When a two-dimensional crystal of ordered Sn0.25Ge0.75Se is calculated with revTPSS (remark: doubtful: it includes the strain energy of another functional's geometry), the enthalpy of mixing from the two-dimensional end members GeSe and SnSe of the same structure type is 9.660 meV atom⁻¹.